Calculated properties

When an O atom (bonded to 1 In, 1 Ga and 2 Zn at 1.82 to 2.48 Å) in amorphous form of InGaZnO₄ (defect-free, quenched sample 4) is calculated with DFT-r2SCAN (remark: such values missed their lab check; a learned potential made the glass), the ¹⁷O QCC (C_Q) is -2.15 MHz and the EFG tensor asymmetry is 0.68.